Simulation summary

LDA (VWN) predicts that Si-site Al (Al_Si) (site 2 of 3) in tetragonal Ru7Ge2Si5 in P4/mmm, tetragonal (20% Al-doped) has a density of states N(E) averaged over approximately EF ± 0.4 eV of 0.232 states/eV per atom. r2SCAN+D3(BJ) gives 1T-titanium disulphide (remark: doubtful: the gap is so narrow that the bands may be crossed or inverted) a theoretical band gap of 0.1 eV. Measurements on TiS2 (P-3m1) find a band gap of 0.3 eV (CdI2 type, single crystal).